Simulation summary

At the ωB97M-V with measured sublimation enthalpies level, the reaction RhCp(CO)2(g) + 25/2 O3(g) → Rh(s) + 5 CO2(g) + 2 CO(g) + 25/2 O2(g) + 5/2 H2O(g) (remark: this method missed its lab check) shows a reaction enthalpy at 298 K of -50.84 eV.
At the ωB97M(2) with measured sublimation enthalpies and rev-vdW-DF2's formation energy of the solid level, the reaction TiI4(g) + 4 SiH2Cl2(g) → TiSi2(s) + 2 SiI2(g) + 8 HCl(g) (remark: the same calculation in ωB97M-V missed its lab check) shows a reaction enthalpy at 298 K of 8.66 eV.
At the ωB97M(2) with measured sublimation enthalpies level, the reaction Ir(hfac)(CO)2(g) + 5 HCOOH(g) → Ir(s) + 2 CO2(g) + 10 CO(g) + 5/2 H2(g) + 6 HF(g) (hfac: hexafluoroacetylacetonate) (remark: the same calculation in ωB97M-V missed its lab check) shows a reaction enthalpy at 298 K of 3.37 eV.
According to ωB97M(2) with measured sublimation enthalpies and rev-vdW-DF2's formation energy of the solid, 5 Mo(C6H6)2(g) + 3 SiHCl3(g) + 3 H2(g) → Mo5Si3(s) + 10 C6H6(g) + 9 HCl(g) (remark: the same calculation in ωB97M-V missed its lab check) has a reaction enthalpy at 298 K of -2.86 eV.
At the ωB97M-V with measured sublimation enthalpies level, the reaction Ni(iPr-dad)2(g) + 25 O3(g) → Ni(s) + 12 CO2(g) + 4 HCN(g) + 13 H2(g) + 25 O2(g) + H2O(g) (iPr-dad: 1,4-diisopropyl-1,4-diazabutadiene) (remark: this method missed its lab check) shows a reaction enthalpy at 298 K of -91.78 eV.
According to ωB97M(2) with measured sublimation enthalpies and rev-vdW-DF2's formation energy of the solid, the reaction Cu(hfac)(cod)(g) + 2 Al(CH3CH(CH2)CH3)3(g) → CuAl2(s) + cod(g) + 3/5 CF2CCHCCF(g) + 11/10 CH3CH(CH3)CH3(g) + 49/10 CH3C(CH2)CH3(g) + 2 CO(g) + 21/5 HF(g) (cod: 1,5-cyclooctadiene, hfac: hexafluoroacetylacetonate) (remark: the same calculation in ωB97M-V missed its lab check) has a reaction enthalpy at 298 K of 4.99 eV.